Simulation summary

With B2GP-PLYP-D3(BJ)//ωB97X-D3(BJ), we obtain for the gas-phase dissociative electron attachment e⁻ + Mo(Me-amd)2 → Mo(Me-amd) + Me-amd⁻ (Me-amd: N,N'-dimethylacetamidinato) (remark: not checked against measurements) a thermodynamic energy threshold E$_{thr}$ at 0 K of 3.30 eV.
Calculations on NH$_2$ on 1 ML H-capped 4H-SiC(0001) (one H atop each top Si) (molecular adsorption, coverage 1.02 nm⁻²) with r2SCAN+rVV10 (remark: at best metastable, as a reacted form is lower in r2SCAN+rVV10) yield a distortion energy of the surface on adsorption of 0.00 eV, an energy cost of distorting the adsorbate from its free geometry to its adsorbed geometry of 0.00 eV, an interaction energy between the distorted adsorbate and distorted surface of -0.12 eV, a nonlocal vdW term of the adsorption energy of -0.07 eV, a zero-point energy change upon adsorption (ΔZPE) of 0.04 eV and a highest normal-mode wavenumber of the adsorbate in the harmonic approximation of 3446 cm^-1.